| formula | symmetry | system | functional | volume per atom [Å3/atom] |
|---|---|---|---|---|
| LaCoH6 | R-3m, rhombohedral | under biaxial strain of -1.5% in the (0001) plane | MS2 | 8.2 |